Within DFT-HSE06, Ti2Rh2SbAs (P-4m2) is found to have an elastic constant C13 of 133.8 GPa, an elastic constant C33 of 243.4 GPa, an elastic constant C44 of 74.96 GPa, a Poisson's ratio (Hill average) of 0.328, a longitudinal speed of sound in a polycrystal of 5.739 km/s and a transverse speed of sound in a polycrystal of 2.906 km/s.
hexagonal YScCO (No. 186) was studied in DFT-HSE06, where its elastic constant C13 equals 95.82 GPa, its elastic constant C33 equals 246.1 GPa, its elastic constant C44 equals 66.98 GPa, its Poisson's ratio (Hill average) equals 0.286, its longitudinal speed of sound in a polycrystal equals 7.361 km/s and its transverse speed of sound in a polycrystal equals 4.029 km/s.
Within DFT-PBEsol, rhombohedral BaPbSSe (No. 160) is found to have an elastic constant C13 of 39.54 GPa, an elastic constant C33 of 70.72 GPa, an elastic constant C44 of 38.79 GPa, a Poisson's ratio (Hill average) of 0.283, a longitudinal speed of sound in a polycrystal of 3.625 km/s and a transverse speed of sound in a polycrystal of 1.994 km/s.
trigonal NiAuIn2 (No. 164) was studied in DFT-PBEsol, where its elastic constant C13 equals 74.81 GPa, its elastic constant C33 equals 201.2 GPa, its elastic constant C44 equals 41.14 GPa, its Poisson's ratio (Hill average) equals 0.373, its longitudinal speed of sound in a polycrystal equals 3.651 km/s and its transverse speed of sound in a polycrystal equals 1.643 km/s.
Within DFT-PBEsol, tetragonal Mg2CdZnO4 (No. 111) is found to have an elastic constant C13 of 110.9 GPa, an elastic constant C33 of 138.9 GPa, an elastic constant C44 of 56.64 GPa, a Poisson's ratio (Hill average) of 0.371, a longitudinal speed of sound in a polycrystal of 5.991 km/s and a transverse speed of sound in a polycrystal of 2.714 km/s.
tetragonal BaYIn2 (No. 123) was studied in DFT-PBEsol, where its elastic constant C13 equals 31.64 GPa, its elastic constant C33 equals 68.98 GPa, its elastic constant C44 equals 32.84 GPa and its Poisson's ratio (Hill average) equals 0.297.
trigonal FrLi3S2 (No. 164) was studied in DFT-PBEsol, where its elastic constant C13 equals 6.60 GPa, its elastic constant C33 equals 8.04 GPa, its elastic constant C44 equals 6.17 GPa, its Poisson's ratio (Hill average) equals 0.290, its longitudinal speed of sound in a polycrystal equals 2.290 km/s and its transverse speed of sound in a polycrystal equals 1.246 km/s.
Within DFT-PBEsol, tetragonal Ag2TeI4 (No. 87) is found to have an elastic constant C13 of 7.21 GPa, an elastic constant C33 of 25.58 GPa, an elastic constant C44 of 6.27 GPa, a Poisson's ratio (Hill average) of 0.243, a longitudinal speed of sound in a polycrystal of 1.911 km/s and a transverse speed of sound in a polycrystal of 1.114 km/s.
tetragonal Zn4SSe2Te (No. 115) was studied in DFT-PBEsol, where its elastic constant C13 equals 50.94 GPa, its elastic constant C33 equals 84.12 GPa, its elastic constant C44 equals 37.91 GPa, its Poisson's ratio (Hill average) equals 0.305, its longitudinal speed of sound in a polycrystal equals 4.384 km/s and its transverse speed of sound in a polycrystal equals 2.324 km/s.
Cd4SSeTe2 (P-42m) was studied in DFT-PBEsol, where its elastic constant C13 equals 41.77 GPa, its elastic constant C33 equals 58.79 GPa, its elastic constant C44 equals 19.92 GPa, its Poisson's ratio (Hill average) equals 0.361, its longitudinal speed of sound in a polycrystal equals 3.465 km/s and its transverse speed of sound in a polycrystal equals 1.618 km/s.
Within optB88-vdW, rhombohedral Pb2TeCl2 (No. 166) is found to have an elastic constant C13 of 17.39 GPa, an elastic constant C33 of 23.73 GPa, an elastic constant C44 of 14.10 GPa and a Poisson's ratio (Hill average) of 0.288.
Within DFT-PBEsol, trigonal Sr3STe2 (No. 164) is found to have an elastic constant C13 of 28.77 GPa, an elastic constant C33 of 64.54 GPa, an elastic constant C44 of 34.14 GPa, a Poisson's ratio (Hill average) of 0.244, a longitudinal speed of sound in a polycrystal of 3.978 km/s and a transverse speed of sound in a polycrystal of 2.316 km/s.
rhombohedral Nb2Mn3Sn (No. 166) was studied in DFT-PBEsol, where its elastic constant C13 equals 132.7 GPa, its elastic constant C33 equals 350.6 GPa, its elastic constant C44 equals 91.85 GPa, its largest spin moment on one atom equals 1.194 μB, its Poisson's ratio (Hill average) equals 0.318 and its longitudinal speed of sound in a polycrystal equals 6.021 km/s.
Within DFT-r2SCAN, tetragonal CsRbSe (No. 131) is found to have an elastic constant C13 of 9.46 GPa, an elastic constant C33 of 23.58 GPa, an elastic constant C44 of 4.28 GPa, a Poisson's ratio (Hill average) of 0.333, a longitudinal speed of sound in a polycrystal of 2.465 km/s and a transverse speed of sound in a polycrystal of 1.234 km/s.
RbIrSe2 (R-3m) was studied in DFT-PBEsol, where its elastic constant C13 equals 37.27 GPa, its elastic constant C33 equals 70.93 GPa, its elastic constant C44 equals 31.40 GPa, its Poisson's ratio (Hill average) equals 0.265, its longitudinal speed of sound in a polycrystal equals 3.756 km/s and its transverse speed of sound in a polycrystal equals 2.123 km/s.
Within DFT-PBEsol, rhombohedral CaZrBi2 (No. 166) is found to have an elastic constant C13 of 44.15 GPa, an elastic constant C33 of 77.12 GPa, an elastic constant C44 of 43.40 GPa, a Poisson's ratio (Hill average) of 0.291, a longitudinal speed of sound in a polycrystal of 3.355 km/s and a transverse speed of sound in a polycrystal of 1.821 km/s.
rhombohedral AuSiAs (No. 160) was studied in optB88-vdW, where its elastic constant C13 equals 29.31 GPa, its elastic constant C33 equals 276.7 GPa, its elastic constant C44 equals 13.15 GPa and its Poisson's ratio (Hill average) equals 0.289.
Within DFT (LDA), rhombohedral ScAs3Te6 (No. 160) is found to have an elastic constant C13 of 27.59 GPa, an elastic constant C33 of 52.03 GPa, an elastic constant C44 of 29.47 GPa and a Poisson's ratio (Hill average) of 0.241.
Within HSE12s+SOC, Sc2HfCu (P4/mmm) is found to have an elastic constant C13 of 57.29 GPa, an elastic constant C33 of 130.4 GPa, an elastic constant C44 of 56.03 GPa, a Poisson's ratio (Hill average) of 0.267, a longitudinal speed of sound in a polycrystal of 4.590 km/s and a transverse speed of sound in a polycrystal of 2.586 km/s.
hexagonal ordered In0.5Ga0.5 (No. 187) was studied in DFT-PBEsol, where its elastic constant C13 equals 48.02 GPa, its elastic constant C33 equals 61.98 GPa, its elastic constant C44 equals 4.57 GPa, its Poisson's ratio (Hill average) equals 0.474, its longitudinal speed of sound in a polycrystal equals 2.733 km/s and its transverse speed of sound in a polycrystal equals 0.604 km/s.
tetragonal AgAlGeS4 (No. 82) was studied in DFT-PBEsol, where its elastic constant C13 equals 35.91 GPa, its elastic constant C33 equals 58.56 GPa, its elastic constant C44 equals 27.77 GPa, its Poisson's ratio (Hill average) equals 0.291, its longitudinal speed of sound in a polycrystal equals 4.194 km/s and its transverse speed of sound in a polycrystal equals 2.277 km/s.
PdAuIn2 (P-3m1) was studied in DFT-PBEsol, where its elastic constant C13 equals 78.94 GPa, its elastic constant C33 equals 193.2 GPa, its elastic constant C44 equals 38.60 GPa, its Drude plasma energy (mean over directions) equals 7.492 eV, its Drude plasma energy (in the basal plane) equals 8.293 eV and its Drude plasma energy (along c) equals 5.550 eV.
Within HSEsol, tetragonal WPt (No. 129) is found to have an elastic constant C13 of 227.0 GPa, an elastic constant C33 of 501.7 GPa, an elastic constant C44 of 87.56 GPa, a Poisson's ratio (Hill average) of 0.346, a longitudinal speed of sound in a polycrystal of 4.724 km/s and a transverse speed of sound in a polycrystal of 2.291 km/s.
Within DFT-PBEsol, BaAuCu (P-6m2) is found to have an elastic constant C13 of 36.54 GPa, an elastic constant C33 of 57.44 GPa, an elastic constant C44 of 23.61 GPa, a Drude plasma energy (mean over directions) of 4.014 eV, a Drude plasma energy (in the basal plane) of 4.349 eV and a Drude plasma energy (along c) of 3.243 eV.
trigonal VMn3Sn2C2 (No. 156) was studied in DFT-PBEsol, where its elastic constant C13 equals 107.7 GPa, its elastic constant C33 equals 263.6 GPa, its elastic constant C44 equals 84.00 GPa, its largest spin moment on one atom equals 1.819 μB, its Poisson's ratio (Hill average) equals 0.289 and its longitudinal speed of sound in a polycrystal equals 5.844 km/s.
rhombohedral Na4BaSb2 (No. 166) was studied in DFT-PBEsol, where its elastic constant C13 equals 11.94 GPa, its elastic constant C33 equals 37.39 GPa, its elastic constant C44 equals 12.86 GPa, its Poisson's ratio (Hill average) equals 0.235, its longitudinal speed of sound in a polycrystal equals 3.507 km/s and its transverse speed of sound in a polycrystal equals 2.064 km/s.
Within DFT-PBEsol, SrCu2P (I-4m2) is found to have an elastic constant C13 of 38.68 GPa, an elastic constant C33 of 135.8 GPa, an elastic constant C44 of 21.10 GPa, a Drude plasma energy (mean over directions) of 3.516 eV, a Drude plasma energy (in the basal plane) of 3.187 eV and a Drude plasma energy (along c) of 4.094 eV.
tetragonal InAl2P2N (No. 119) was studied in DFT (LDA), where its elastic constant C13 equals 78.18 GPa, its elastic constant C33 equals 115.9 GPa, its elastic constant C44 equals 54.22 GPa, its Poisson's ratio (Hill average) equals 0.297, its Vickers hardness (empirical estimate) equals 7.161 GPa and its longitudinal speed of sound in a polycrystal equals 6.484 km/s.
tetragonal MgRh2Al (No. 123) was studied in DFT-r2SCAN, where its elastic constant C13 equals 109.1 GPa, its elastic constant C33 equals 305.1 GPa, its elastic constant C44 equals 101.8 GPa, its Poisson's ratio (Hill average) equals 0.258, its longitudinal speed of sound in a polycrystal equals 6.301 km/s and its transverse speed of sound in a polycrystal equals 3.597 km/s.
Within DFT-PBEsol, Ga4P2AsSb (I-4) is found to have an elastic constant C13 of 50.74 GPa, an elastic constant C33 of 110.8 GPa, an elastic constant C44 of 56.09 GPa, a Poisson's ratio (Hill average) of 0.243, a Vickers hardness (empirical estimate) of 6.640 GPa and a longitudinal speed of sound in a polycrystal of 5.124 km/s.
tetragonal Sc2Ir (No. 139) was studied in DFT-PBEsol, where its elastic constant C13 equals 66.77 GPa, its elastic constant C33 equals 115.3 GPa, its elastic constant C44 equals 46.37 GPa, its Drude plasma energy (mean over directions) equals 4.044 eV, its Drude plasma energy (in the basal plane) equals 3.216 eV and its Drude plasma energy (along c) equals 5.328 eV.
hexagonal Lu2O2S (lutetium oxysulfide) (No. 194) was studied in DFT-PBEsol, where its elastic constant C13 equals 81.39 GPa, its elastic constant C33 equals 237.2 GPa, its elastic constant C44 equals 77.89 GPa, its Poisson's ratio (Hill average) equals 0.281, its longitudinal speed of sound in a polycrystal equals 5.034 km/s and its transverse speed of sound in a polycrystal equals 2.780 km/s.